r2SCAN+rVV10 gives SbSBr in No. 62 a formation energy of -0.52 eV per atom.
DFT-r2SCAN predicts that Cs2Li2GeO4 in No. 2 has a formation energy of -1.98 eV per atom.
DFT-r2SCAN predicts that CaGaO(BO3) in Ccc2 has a formation energy of -2.71 eV per atom.
DFT-r2SCAN predicts that HfTi2N4 in No. 63 has a formation energy of -1.74 eV per atom.
DFT-r2SCAN predicts that Sr2B5O9Cl in No. 34 has a formation energy of -2.87 eV per atom.
DFT-r2SCAN predicts that pyrochlore Cd2Os2O7 has a formation energy of -1.24 eV per atom.
r2SCAN+rVV10 predicts that Sn3Se4 in No. 12 has a formation energy of -0.40 eV per atom.
DFT-r2SCAN predicts that LiMg4Os2H13 in P63/mmc has a formation energy of -0.41 eV per atom.
DFT-r2SCAN predicts that Sm2SnS5 in Pbam has a formation energy of -1.69 eV per atom.
r2SCAN+rVV10 gives InSbSe2 in R-3m a formation energy of -0.32 eV per atom.
r2SCAN+rVV10 gives K2ZnTe2 in No. 72 a formation energy of -1.03 eV per atom.
DFT-r2SCAN gives GaMo4Te4Se4 in No. 216 a formation energy of -0.55 eV per atom.
r2SCAN+rVV10 predicts that CsCu2I3 in Cmcm has a formation energy of -0.73 eV per atom.
DFT-r2SCAN predicts that TlPt2S3 in No. 164 has a formation energy of -0.55 eV per atom.
DFT-r2SCAN gives GaSbO4 in No. 65 a formation energy of -1.79 eV per atom.
DFT-r2SCAN gives EuSnF7 in No. 4 a formation energy of -3.29 eV per atom.
DFT-r2SCAN gives BaCoOS in No. 63 a formation energy of -1.81 eV per atom.
r2SCAN+rVV10 gives HgAsP in R3m a formation energy of 0.06 eV per atom.
DFT-r2SCAN predicts that Ba2Ta6O15(TeO3)2 in No. 12 has a formation energy of -2.83 eV per atom.
DFT-r2SCAN predicts that LaInO3 in P63/mmc has a formation energy of -2.77 eV per atom.
DFT-r2SCAN gives La3(BO3)S3 in No. 2 a formation energy of -2.94 eV per atom.
r2SCAN+rVV10 gives HgCd2S3 in No. 36 a formation energy of -0.59 eV per atom.
r2SCAN+rVV10 predicts that HgZnTe2 in No. 8 has a formation energy of -0.34 eV per atom.
r2SCAN+U gives grattarolaite (Fe3O3(PO4)) a formation energy of -1.97 eV per atom.
DFT-r2SCAN gives ThPt2B2C in No. 139 a formation energy of -0.71 eV per atom.
DFT-r2SCAN predicts that K2BaCr2O8 in R-3m has a formation energy of -2.37 eV per atom.
DFT-r2SCAN gives UGeTe in No. 139 a formation energy of -0.75 eV per atom.
r2SCAN+rVV10 predicts that Ag2HgGeTeS3 in No. 8 has a formation energy of -0.22 eV per atom.
DFT-r2SCAN gives IrMoO6 in No. 14 a formation energy of -1.27 eV per atom.
DFT-r2SCAN gives delafossite CuRhO2 in No. 166 a formation energy of -0.80 eV per atom.
r2SCAN+U predicts that SrCu3Mn4O12 in No. 204 has a formation energy of -1.71 eV per atom.
DFT-r2SCAN predicts that Zn2Ga2O5 in No. 160 has a formation energy of -1.84 eV per atom.